adsorbate-free Ta(110), surface Ta atom (bonded to 10 Ta, and to B of the adsorbate; level with the adsorbate-free surface's top heavy atom; Ta-Ta 2.73 to 3.39 Å, Ta-adsorbate B 2.26 Å) beside reacted BCl3 (split into BCl (on Ta) and 2 × Cl (on Ta)), areal coverage of 0.81 per square nanometer | PBEsol ΔSCF on r²SCAN+rVV10 geometries (remark: its lab check passed, but had no case like this; other products may be lower) | core-level Ta 4f7/2 binding energy (from the Fermi level, calibrated to one measured line): 21.65 eV | core-level Ta 4f7/2 binding-energy shift (relative to the substrate's own line): 0.08 eV
bare θ-TaN(0001), ending in Ta, surface Ta atom (bonded to H and 3 N, and to Si of the adsorbate; level with the adsorbate-free surface's top heavy atom) beside reacted SiMe3(NMe2) (split into C4H12NSi (on Ta), CH2 (on Ta) and H (on Ta)), areal coverage of 1.12 per square nanometer | r²SCAN ΔSCF on r²SCAN+rVV10 geometries (remark: its lab check passed, but had no case like this; the surface is metastable, as it has a lower form; its calibration, in a metal, may not carry over; other products may be lower) | core-level Ta 4f7/2 binding energy (from the Fermi level, calibrated to one measured line): 22.61 eV